First-principles data

tetragonal Sr8Sb5Te [I-4] by r²SCAN+rVV10 -> states at the Fermi level 0.53 per eV per atom
orthorhombic strontium gold silicide SrAu2Si [Cmcm] by r2SCAN -> bulk modulus 70 GPa